Computed values

When CBr4N2S3 in No. 33 is calculated with rVV10, the minimum optical phonon frequency ω_min at the Γ point (imaginary modes negative) is 29.26 cm⁻¹.
Experiment gives Fe2O3 (R-3c) a formation enthalpy of -824.2 kJ/mol (α, 298 K). When alpha-Fe2O3 in R-3c is calculated with TPSS (remark: doubtful: it includes the strain energy of another functional's geometry), the formation energy from the elements is -1.1 eV/atom.
We ran rSCAN on tetragonal TiRh (-3% uniaxial deformation along [001]) (remark: doubtful: the average over energy may be far from the value at the Fermi level itself, and can even change the other way) and found that its electronic density of states near the Fermi level (within about 0.2 eV) is 1.277 states/eV per atom.
We ran HSE06 on Ti3WCu2 in No. 123 (remark: doubtful: the average over energy may be far from the value at the Fermi level itself, and can even change the other way) and found that its electronic density of states near the Fermi level (within about 0.2 eV) is 0.582 states/eV per atom.